First-principles data

r²SCAN+rVV10 run on amorphous HfO2 with 6.7 OH per nm², reaction O-H* + Hf(MeCp)2Me2 → O-Hf(MeCp)Me2* + MeCpH (Hf(MeCp)2Me2 = dimethylbis(methylcyclopentadienyl)hafnium) at a full inhibitor layer of bis(dimethylamino)dimethylsilane (bound by SiMe2(NMe2)2 + H* → SiC4H12N* + C2H7N; 1.7 per nm²), less one molecule per cell,, 1.19 nm² cell (remark: an unconfirmed saddle; one patch of a glass that a learned potential made) finished: reacting H-C distance at the transition state = 1.38 Å, reacting Hf-O distance at the transition state = 2.02 Å, reacting O-H distance at the transition state = 1.27 Å, reacting Hf-C distance at the transition state (shortest of 5) = 2.86 Å, reacting Hf-C distance at the transition state (longest of 5) = 3.82 Å
HSE06 hybrid DFT run on B4 zinc monoxide, tantalum on the zinc site (Ta_Zn), charge +3 finished: on-site force constant of Ta (softest direction) = 43.0 eV/Å², on-site force constant of Ta (intermediate direction) = 49.8 eV/Å², on-site force constant of Ta (stiffest direction) = 49.8 eV/Å²
r2SCAN meta-GGA run on wurtzite AlN with Hf on 6.25% of the cation sites and compensating vacancies on 2.08% of the cation sites, (0001) film at -2% biaxial strain, one quasi-random Al44Hf3N48 cell (remark: the same calculation in r2SCAN+rVV10 missed its lab check) finished: optical permittivity perpendicular to c = 4.35, optical permittivity along c = 4.58
PBE0-D3(BJ) on r²SCAN+rVV10 geometries run on amorphous SrTiO3, reaction Ti-O + H2O → Ti-OH + H-O of one molecule with one Ti-O bond, at one 1.76 Å bond picked for a low transition state, with the attacked Ti bonded to 5 O, and the leaving O to 1 Ti and 2 Sr at angles of 96° and 141° to the bond (remark: barely checked against measurements; a learned potential made the glass; other bonds change too; probably about 0.2 eV too low, to judge by coupled cluster on molecules; the search is unsure in glasses with a metal; includes the molecule's move from another atom, where it may react more easily; the attacked bond doesn't fully break) finished: activation barrier (from the molecule's lowest state beside the bond) = 0.15 eV